Q: What does GGA-PBE give for LiSbTiSnO6 (R3)?
A: The mean electron effective mass is 1.41 m_e.

Task: estimate the DFT-LDA result for ordered MgSe0.4Te0.6 (C2/m).
Answer: calculated widest gap near the Fermi level 0.377 eV and calculated gap between filled and empty levels 0.377 eV

Q: What does HSEsol give for the (11-20) surface plane of SrCdF4 (R-3m) (film thickness 7.9 Å)?
A: The calculated smallest direct gap is 6.326 eV.

Q: What does PW91 give for the (110) surface plane of ordered Mg0.5Cd0.5O (P4/mmm) (film thickness 9.2 Å)?
A: The calculated smallest direct gap is 1.882 eV.

Task: estimate the GGA-PBEsol result for the (010) surface of PdCdO3 (Cc) (7.1 Å film).
Answer: work function 6.2 eV

Q: What does HSEsol give for chalcopyrite CuAlTe2?
A: The calculated widest gap near the Fermi level is 2.048 eV and the calculated gap between filled and empty levels is 2.048 eV.
When it is measured, the band gap is 2.06 eV (approximate).

Q: What does GGA-PBEsol give for Ge2SiN4 (R3m)?
A: The lattice constant a is 5.709 Å and the lattice constant c is 13.97 Å.

Q: What does LDA (VWN) give for the (0001) surface plane of 4H-Cu (film thickness 10.3 Å) (remark: doubtful: it includes the strain energy of another functional's geometry)?
A: The surface energy is 1.8 J/m2.
Experiment gives Cu (Fm-3m) a mean surface energy of 1.78 J/m².

Task: estimate the GGA-PBE result for the Al_P^{×} defect (site 1 of 8) in ordered Ga0.875Al0.125P (P3m1) (48-atom supercell, elemental reference states) (remark: doubtful: it includes the strain energy of another functional's geometry).
Answer: formation energy 3.2 eV

Task: estimate the RPBE result for a (110)-oriented slab of CoSi2 (roughly 11 Å in thickness, outermost Si sites occupied by Cu).
Answer: work function 4.4 eV

Task: estimate the GGA-PBEsol result for the Au_Ni defect in NiFeSb (R3m) (1/8 substitution).
Answer: substitution energy 1.1 eV

Q: What does HSEsol give for the (010) surface of HfTiO4 (P21/m) (3.8 Å film)?
A: The electron affinity is 3.0 eV.

Task: estimate the HSE result for the (001) surface plane of tetragonal gamma-LiAlO2 (film thickness 9.4 Å).
Answer: calculated smallest direct gap 5.460 eV

Q: What does rSCAN give for the (110) surface plane of AlTaO4 (I4_1md) (film thickness 9.2 Å)?
A: The electron affinity is 4.9 eV.

Q: What does GGA-PBEsol give for fluorite-type NiSi2?
A: The density of states within about 0.2 eV of the Fermi level is 0.305 states/eV per atom and the mean Fermi velocity is 6.801 10⁵ m/s.

Q: What does PBE+D3(BJ) give for a free-standing 2D crystal of ordered Hf0.5Zr0.5S2 (C2/m) (number of layers: 3)?
A: The cleavage energy is 0.4 J/m2.

Task: estimate the r2SCAN+D3(BJ) result for Mo2SBr2 (Cmcm).
Answer: calculated widest gap near the Fermi level 1.210 eV and calculated gap between filled and empty levels 1.210 eV
When Mo2SBr2 (Cmcm) is measured, the band gap is 1.64 eV (single crystal, 298 K, cleaved surface, p-type, scanning tunneling spectroscopy).

Task: estimate the rev-vdW-DF2 result for a neutral S vacancy in a sheet of TaS2 (36-atom cell).
Answer: density of states within about 0.4 eV of the Fermi level 0.319 states/eV per atom

Task: estimate the PET-OMat-S+D3(BJ) (machine-learned potential) result for the Te_W^{×} defect in WMoS2Te2 (Pmn2_1) (24-atom supercell, elemental reference states).
Answer: formation energy 3.4 eV

Q: What does GGA-PBE give for the (111) surface plane of L12 Fe3Ge (film thickness 8.4 Å)?
A: The density of states within about 0.2 eV of the Fermi level is 0.675 states/eV per atom, the spin polarisation near the Fermi level is -51.81 % and the largest spin moment on one atom is 2.344 μB.

Task: estimate the GGA-PBE result for the (11-20) surface of InBNP (P3m1) (6.8 Å film).
Answer: calculated band gap 0.5 eV

Task: estimate the HSE06@PBE result for In2AlSb3 (P3m1).
Answer: calculated widest gap near the Fermi level 1.052 eV and calculated gap between filled and empty levels 1.052 eV

Task: estimate the DFT-LDA result for the (001) surface plane of Ni (film thickness 6.9 Å) (remark: doubtful: it includes the strain energy of another functional's geometry).
Answer: surface energy 2.9 J/m2
When Ni (Fm-3m) is measured, the mean surface energy is 1.94 J/m² (at melting point, in vacuum, zero creep).

Q: What does PET-OMat-S+D3(BJ) (machine-learned potential) give for the Te_Bi^{×} defect (site 1 of 2) in BiSbTe3 (Pmc2_1) (40-atom supercell, elemental reference states)?
A: The formation energy is 0.8 eV.